CsAgO in I4/mmm, under an applied pressure of 6 GPa by WC -> computed bandgap energy 1.16 eV
Cu2NiO4 in Imma, -1.5% biaxial strain parallel to (001) by RPBE -> computed bandgap energy 0.00 eV
3C-SiC by LAK -> computed bandgap energy 2.19 eV [observed: band gap = 2.2 eV (3C, 298 K)]
NbTaSi2 in P4/mmm by r²SCAN+rVV10 -> computed bandgap energy 0.00 eV
AlBN2 in P3m1, sheared by +2.25% between the [1-100] and [11-20] axes by GLLB-SC -> computed bandgap energy 6.69 eV
Ge2Sb2S5 in Cm by HSE -> computed bandgap energy 0.39 eV
WMoS4, 2D sheet, uniaxial ΔL/L0 = -0.75% along the in-plane direction orthogonal to a shortest lattice vector by GLLB-SC -> computed bandgap energy 2.51 eV
Mg2Zn2S3Se in P3m1, +0.8% biaxial strain parallel to (10-10) by HSE06@PBE -> computed bandgap energy 2.93 eV
Sc2GaN3 in P-3m1 by HSEsol -> computed bandgap energy 1.85 eV
BaSrZrTiO6 in Pmm2 by HSEsol -> computed bandgap energy 3.88 eV
InF3 in R-3c, under an applied pressure of 10 GPa by HSE06@PBE -> computed bandgap energy 6.53 eV [observed: InF3 (R-3c) at ambient pressure: band gap = 8.2 eV]
wurtzite ZnS by GW (G0W0 from LDA) -> computed bandgap energy 3.45 eV [observed: band gap = 3.91 eV (2H, 2 K, gap at Gamma)]
Sc2InAlO6 in R3 by PBE0 -> computed bandgap energy 6.23 eV
FeCo3 in Pmmm by SCAN -> computed bandgap energy 0.00 eV
CaCdZn2O4 in Amm2, +3% biaxial strain parallel to (010) by PBEsol+SOC -> computed bandgap energy 0.63 eV
VMoN2 in P4/mmm, on the lattice of HfMoN2 by AM05 -> computed bandgap energy 0.00 eV
WSSe, 2D sheet by HSE03 -> computed bandgap energy 0.00 eV
SnSe2, 2D sheet by HSE06@PBE -> computed bandgap energy 1.40 eV
AlB3P4 in Pmm2 by rev-vdW-DF2 -> computed bandgap energy 0.80 eV
Zr2S3Te in R-3m by r²SCANh -> computed bandgap energy 0.22 eV
Ge3Si3N8 in Cc, +3% biaxial strain parallel to (010) by HSE06@PBE -> computed bandgap energy 4.23 eV
Y3Sc2AlN6 in Cm, -0.8% biaxial strain in the (100) plane by GGA-PBEsol -> computed bandgap energy 0.17 eV
Al4S3Se3 in P2/m, uniaxial [100] strain of +1.5%, laterally clamped by LDA -> computed bandgap energy 0.40 eV
HfRu2TiO8 in P4mm by optB88-vdW -> computed bandgap energy 0.85 eV